| crystal | space group | system | theory | remark | result |
|---|---|---|---|---|---|
| gas-phase reaction InCl3(py) → InCl3 + pyridine | - | py: pyridine | a collision-limit estimate on ωB97M(2)//PBE0-D3(BJ) | not checked against measurements | upper bound on log10(k∞/s⁻¹) at 200 °C 2.7 |
| a-SiOCN containing 11 at.% H (Si₄₀O₄₀N₁₈C₁₀H₁₄ cell) | - | reaction Si-C + HBr → Si-Br + H-C of one molecule with one Si-C bond, at one 2.03 Å bond picked for a low transition state, with the attacked Si bonded to 1 O, 1 N and 2 C, and the leaving C to 4 Si at angles of 99°, 115° and 116° to the bond, with the molecule beside it, before it reacts | r2SCAN+rVV10 | the glass is a bond-switching model | Si–C distance for the scissile bond (attacked to departing atom) 2.02 Å; Si–Br distance (attacked atom to the molecule's Br) 3.94 Å; separation between the incoming molecule's Br and the transferred H 1.45 Å; internuclear distance r from the migrating H to the leaving-group C 3.66 Å |
| (111) face of bare silver | - | ordered monolayer of the phosphonic acid C4H11O3P (R-PO(OH)2 → RPO3* + H2, R = butyl), 3.97 molecules per nm², 2 per cell | r2SCAN+rVV10 on rev-vdW-DF2 geometries | this kind of calculation missed its lab check; such changes were mostly too negative | WF shift vs. uncoated substrate 0.75 eV |
| gaseous C2H5F | - | name: fluoroethane | G0W0@ωB97X-D3(BJ)//ωB97X-D3(BJ) | not checked against measurements | IE of occupied level 8, numbered from the top with degenerate levels merged 21.4 eV; IE of occupied level 9, numbered from the top with degenerate levels merged 25.0 eV; IE of occupied level 10, numbered from the top with degenerate levels merged 37.2 eV |
| reaction of TaI₅ with SiHCl₃ to form Ta(SiCl₃)I₄ and HI in the gas phase | - | - | ωB97X-D3(BJ) | - | H-I bond length in the second product (bond formed by the reaction) 1.61 Å; H–I Mayer bond order in the second product (new bond) 0.99 |
| solid Ga(C7H14NOS)3 (C7H14NOS has SMILES CC(C)N(C(=O)[S-])C(C)C) | - | molecular crystal, space group P-1, 2 formula units per primitive cell, hypothetical packing copied from the In analogue | rev-vdW-DF2 | this method missed its lab check on differences between like compounds; melting and decomposition are ignored; this method overstates metal-organics' vapor pressures, on average over tenfold; the molecule's bonding changes as it leaves the crystal; this functional's sublimation energies depend on the pseudopotentials | base-10 logarithm of the vapor pressure in Pa at 25 °C -10.4; base-10 logarithm of the vapor pressure in Pa at 175 °C -0.1; base-10 logarithm of the vapor pressure in Pa at 225 °C 2.0; base-10 logarithm of the vapor pressure in Pa at 275 °C 3.6; temperature at which the vapour pressure of the solid reaches 1 Torr 503 K |
| bare β-Mo2N(001) | - | etch step *Mo + *NH2 + HF(g) → *Mo-F + NH3(g) (HF turning NH2 into NH3; once the site has reacted with 2 HF), 1.44 nm² cell | transition-state theory on r2SCAN+rVV10 | not checked against measurements; a barrierless path may exist; a higher saddle may lie on the way; r2SCAN+rVV10's magnetism here may be an artefact; the products lie above the transition state; the surface is metastable, as it has a lower form | log10 of the unimolecular rate constant in s⁻¹ at 25 °C, adsorbed state to transition state 5.6; log10 of the unimolecular rate constant in s⁻¹ at 250 °C, adsorbed state to transition state 8.8; log10 of the unimolecular rate constant in s⁻¹ at 600 °C, adsorbed state to transition state 10.6 |
| atomic O on the Si/Ti-terminated C54-TiSi2(131) surface | - | axes a < b < c, the most weakly bound atom of an adsorbed layer of 9.5 O atoms/nm² (7 per cell), with the others left on the surface, most stable site | rev-vdW-DF2 | - | vibrational wavenumber of O in the frozen host (lowest of its three modes) 208 cm⁻¹; middle of three vibrational eigenfrequencies with only the O atom free to move 513 cm⁻¹; frozen-host frequency of the hardest of the three vibrational modes of the oxygen atom 614 cm⁻¹ |
| short-circuited W(110)/Pca2_1-ZrO₂(001)/W(110) heterostructure | - | 8 cation planes thick, bcc W strained to fit the film, abrupt single-domain model, polarization counted from cubic fluorite, with 1/2 O removed and 1/2 N added for each outermost cation at its top interface, at the top electrode | PBEsol with a finer k-mesh on r2SCAN+rVV10 geometries | the same calculation in r2SCAN+rVV10 missed its lab check; includes any change in the interface's bonding | electron barrier change ΔΦ_n upon polarization switching (away from the electrode minus toward it) 0.10 eV |
| bare rutile TiO2(110) | - | ordered monolayer of the amine C18H39N (R-NH2 → RNH2*, R = octadecyl) | r2SCAN+rVV10 on rev-vdW-DF2 geometries | not checked against measurements; sensitive to the slab's thickness; a small difference, which magnifies errors | energy change per molecule added on taking the packing density from 2.61 to 3.49 per nm² (negative if energy is released) -2.3 eV |
| Ti₂N | P4₂/mnm | I bound to the N vacancy | DFT (r2SCAN) | not checked against measurements; the lowest interstitial has a host atom off its site, which may take a high barrier to reach; in the undisturbed crystal it would dissolve less, bind to vacancies more strongly and perhaps move faster; the small cell strains the interstitial, raising its energy | log₁₀ c_v for 50% I trapping at 100 °C (c_v in vacancies per host atom) -16.7; log₁₀ c_v for 50% I trapping at 400 °C (c_v in vacancies per host atom) -9.5; log₁₀ c_v for 50% I trapping at 800 °C (c_v in vacancies per host atom) -6.1 |
| interstitial Au in amorphous Ni₅₀Ta₅₀ | - | relaxed from the largest voids, mean over sites | DFT (r2SCAN) | this method missed its lab check; a learned potential made the glass; other atoms move most in some hops; single hops understate the barrier to diffusion | minimum single-hop barrier 2.37 eV |
| Ru | P6₃/mmc | complex of an interstitial N atom and a substitutional S_Ru defect, 96-site supercell, 3.66 Å apart, sharing no host neighbours, N beside 6 Ru | DFT (r2SCAN) | - | off-centre shift of sulfur relative to its lattice site 0.51 Å |
| wurtzite Al₀.₇₅Sc₀.₂₅N with 4.17% Mg and 4.17% Zr on the cation sublattice | - | stress-free, one quasi-random Al32Sc12Zr2Mg2N48 cell, uniform polarization reversal through the layered hexagonal structure | r2SCAN+rVV10 | - | mean anion travel with respect to the cation sublattice 1.060 Å; effective charge per anion over the polarization reversal path -3.01 e |
| ZrB₂ | P6/mmm | indium impurity atoms dissolved, rich limits set by the pure elements or spontaneous vacancies, ignoring other compounds | PBEsol on r2SCAN geometries | the same calculation in r2SCAN missed its lab check; may not be converged with the cell's size; this route is in doubt | activation energy for Zr-vacancy-mediated diffusion at equilibrium under Zr-rich conditions, referenced to the most stable site 11.66 eV; B-rich equilibrium activation enthalpy of diffusion via V_Zr, with its most stable site as the zero of energy 7.68 eV |
| Mo | Im3̄m | (100) cleavage through a layer of substitutional Ru on Mo sites, 2.52 Ru per nm² or 1 per 4 primitive cells of the plane, neutral cell, cut between atomic planes 1.58 Å apart, with Ru in the crystal before cleaving | DFT (r2SCAN) | r2SCAN probably overstates the clean faces' magnetism | Ru Bader charge -0.85 e; shortest Ru-Mo interatomic distance 2.746 Å; elongation along the sheet normal -0.02 Å |
| F interstitial in amorphous Ga₂O₃ | - | at a site where it rests at charge -1 as a fluoride ion, with F bonded to Ga at 1.89 Å, Ga at 1.97 Å, Fermi level at the conduction band minimum, against ½F2 | HISS | a learned potential made the glass; not checked against measurements; one site in one model | defect formation energy, q = -1 -4.72 eV |
| gaseous Mn(iPr-amd)2 | - | name: bis(N,N'-diisopropylacetamidinato)manganese | ωB97X-D3(BJ) | - | distance from central Mn to ligand N 2.116 Å; min ∠N-Mn-N 63 deg; largest angle subtended at Mn by two N atoms 137 deg |
| titanium substituting for tungsten in a free-standing 2H Janus WSSe single layer | - | - | hybrid DFT (HSE06) | depends on the cell's size; such values missed their lab check | (+1/0) level relative to the valence band maximum -0.05 eV; (+1/0) level's depth below the conduction band minimum 2.29 eV; vacuum-referenced (+1/0) charge transition level -5.87 eV |
| SnCu₃ | Pmmn | D0a structure, axes b < c < a, in shear on (010) along [100], other stresses relaxed | DFT (r2SCAN) | - | strain perpendicular to the slip plane at a shear strain of 19.2% 4.9 %; strain perpendicular to the slip plane at a shear strain of 21% 5.6 % |
| substitutional W at the Si site 2.6 Å below the Si/Ti-terminated Ti₅Si₃(0001) surface | - | - | r2SCAN+rVV10 on rescaled rev-vdW-DF2 geometries | the same calculation in rev-vdW-DF2 missed its lab check on pure metals; the slab may have a lower magnetic state; reference state: run without spin, though it may be magnetic | segregation energy E_seg with respect to the same type of site at a depth of 5.1 Å (negative if this site is favoured) -0.36 eV |
| a layer of atomic F on the Pd(111) surface | - | 10.1 F atoms/nm² | r2SCAN+rVV10 on rescaled rev-vdW-DF2 geometries | the same calculation in rev-vdW-DF2 missed its lab check on pure metals; metastable, as a structure with a displaced host atom lies lower | E_ads per F atom vs. gas-phase HF − ½ H₂, negative when exothermic 0.63 eV |
| amorphous In-Zn oxide (In:Zn = 2:1) | - | O atom (neighbours Zn at 2.06 Å (which has 4 O), In at 2.14 Å (6 O), In at 2.28 Å (6 O), In at 2.28 Å (6 O); 2.49 Å from the defect) at interstitial H (charge -1; as H on metal; nearest metals Zn at 1.7 Å, In at 1.9 Å, In at 2.7 Å, In at 3.1 Å and In at 3.2 Å) | HSE06 ΔSCF on r2SCAN geometries | not checked against measurements; a learned potential made the glass; usually not the lowest form at this charge; without the cell's charged background, about 0.2 eV higher per unit of positive charge | XPS chemical shift ΔE_b of the O 1s level relative to its mean in the defect-free film -0.74 eV |
| zinc-blende ZnS(110), with one H2S for each top Zn, a third of them split into SH and H | - | gain peak (mostly the antisymmetric deformation of CH3 bonded to Si; the lower in wavenumber of 2 such) in the infrared difference spectrum (after less before, reacting groups only, field normal to the surface, 20 cm-1 line width) of the step S-H* + SiMe3(NMe2) → S-SiMe3* + HNMe2, 1.2 nm² cell | r2SCAN+rVV10 | the product may have lower forms | harmonic frequency 1431 cm⁻¹ |
| amorphous In-Ga-Zn oxide (In:Ga:Zn = 5:1:3) | - | In atom (bonded to 6 O at 2.09 to 2.42 Å), defect-free, quenched sample 5 | LAK on r2SCAN geometries | such values missed their lab check, which had only other elements; a learned potential made the glass | C_Q (e²qQ/h) of ¹¹⁵In -229 MHz |
| non-crystalline In-Ga oxide of metal composition In:Ga = 1:2 | - | O atom (bonded to 3 In and 1 Ga; 3.74 Å from the defect) at an O vacancy (charge +2; the missing O was bonded to 2 In and 1 Ga; nearest metals Ga at 2.2 Å, In at 2.5 Å, Ga at 2.5 Å, In at 2.9 Å and In at 3.5 Å) | DFT (r2SCAN) | such values missed their lab check; a learned potential made the glass; the sign means little, as η is near 1 | C_Q(¹⁷O) -2.26 MHz; EFG asymmetry parameter η 0.94 |
| c-In₂O₃ | - | Cd dopant on an In site, charge +1, spin 1, on the In site with 6 O at a mean 2.19 Å, about C2 symmetry, nucleus: O with 3 In at 2.19 to 2.29 Å and 1 Cd at 2.36 Å, with the most spin, mean of 2 alike | r2SCAN on HSE06 geometries | a lower, rearranged state exists | oxygen-17 quadrupole coupling constant (QCC) -6.82 MHz; spin density integrated over the atom's Voronoi cell 0.460 electrons |
| S-site-doped 2H-WS₂ (P63/mmc) with an atomic ratio Sb/(S + Sb) of 2.08% (7.7×10²⁰ cm⁻³) | - | bulk layered crystal, periodic array of neutral dopants, at the undoped r2SCAN+rVV10 lattice, no spin-orbit coupling | HSE06 on r2SCAN+rVV10 geometries | not checked against measurements | E_c(0.25 of K→H) − E_CBM in the undoped host 0.122 eV; doping-induced change in the energy of the conduction valley at 0.25 of the way along K→H relative to the CBM 0.047 eV |
| Ga replacing Al near the interface of an amorphous Al₂O₃ layer on amorphous InGaZn₄O₇ | - | 0.0 Å into the amorphous InGaZn4O7 from interface 2, at a site bonded to 4 O | hybrid DFT (HSE06) | one site in one model | net spin magnetic moment in charge state 0 0.00 Bohr magnetons; minimum bond length at the Ga atom (Ga–O bond), charge state 0 1.776 Å; IAO atomic charge of Ga for the defect in charge state 0 1.09 e |
| low-cristobalite SiO₂(101) (single-silanol coverage: 4.9 nm⁻²) | - | band of the Si-O stretch of OH bonded to Si (mixed with the bend of OH bonded to Si; motion of the slab's own bonds; 6 modes per cell) at the reacting site before the step Mo(CO)6 → Mo(CO)5* + CO, 1.6 nm² cell | rev-vdW-DF2 | - | average bond length for the stretching mode 1.645 Å |
| wurtzite AlN | - | Hf–Zr defect pair (Hf_Al–Zr_Al), charge 0, spin 1, about Cs symmetry, nucleus: Zr with 5 N at 2.09 to 2.79 Å, part of the defect and with the most spin | hybrid DFT (HSE06) | not checked against measurements; the ground state is unsure | ⁹¹Zr quadrupole coupling constant C_Q -24.5 MHz; EFG asymmetry parameter η 0.72 |
| clean α-Al₂O₃(11̄02) surface | - | ordered monolayer of the phosphonic acid C4H11O3P (R-PO(OH)2 → RPO3H* + H*, R = butyl, H* on a surface anion), 4.11 molecules per nm², 1 per cell | rev-vdW-DF2 | not checked against measurements | per-molecule reaction energy ΔE_r (from the uncoated surface and gaseous reactant, ΔE_r < 0 favorable) -4.23 eV; SAM formation energy per area vs the unfunctionalized surface and gas-phase precursor (favorable when negative) -17.4 eV/nm² |